{"formula": "the reaction CoCp(CO)2(g) + 5/14 (CH3)3CNH2(g) → Co(s) + 15/14 CpH(g) + 5/14 CH3C(CH2)NH2(g) + 2 CO(g)", "xc": "rev-vdW-DF2", "remark": "this method missed its lab check, putting depositions too far uphill", "reaction energy (electronic) [eV]": 2.41, "Gibbs reaction energy at 200 °C, all gases at 1 bar each [eV]": 0.76, "Gibbs reaction energy at 300 °C, all gases at 1 bar each [eV]": 0.44, "Gibbs reaction energy at 400 °C, all gases at 1 bar each [eV]": 0.14}
{"formula": "the reaction Cu(acac)2(g) + HCOOH(g) → Cu(s) + Hacac(g) + CH3C(CH2)OH(g) + CH2CO(g) + CO2(g)", "case": "Hacac: acetylacetone (enol), acac: acetylacetonate", "xc": "rev-vdW-DF2", "remark": "this method missed its lab check, putting depositions too far uphill", "reaction energy (electronic) [eV]": 0.66, "Gibbs reaction energy at 200 °C, all gases at 1 bar each [eV]": -1.03, "Gibbs reaction energy at 300 °C, all gases at 1 bar each [eV]": -1.35, "Gibbs reaction energy at 400 °C, all gases at 1 bar each [eV]": -1.66}
{"formula": "reaction 2 MoO2F2(g) + 3/2 CH3CH2I(g) → Mo(s) + MoOF4(g) + 3 CO(g) + 3 H2(g) + 3/2 HI(g)", "xc": "r²SCAN+rVV10//rev-vdW-DF2", "remark": "this method missed its lab check, putting depositions too far uphill", "reaction energy (electronic) [eV]": 6.36, "Gibbs reaction energy at 200 °C, all gases at 1 bar each [eV]": 2.44, "Gibbs reaction energy at 300 °C, all gases at 1 bar each [eV]": 1.80, "Gibbs reaction energy at 400 °C, all gases at 1 bar each [eV]": 1.16}
{"formula": "the reaction Ru(CH2CHCHCH2)(PhEt)(g) + 13 O2(g) → Ru(s) + 12 CO2(g) + 6 H2(g) + 2 H2O(g)", "case": "PhEt: ethylbenzene", "xc": "optB88-vdW//rev-vdW-DF2", "remark": "this method missed its lab check, putting depositions too far uphill", "reaction energy (electronic) [eV]": -52.57, "Gibbs reaction energy at 200 °C, all gases at 1 bar each [eV]": -56.53, "Gibbs reaction energy at 300 °C, all gases at 1 bar each [eV]": -57.20, "Gibbs reaction energy at 400 °C, all gases at 1 bar each [eV]": -57.90}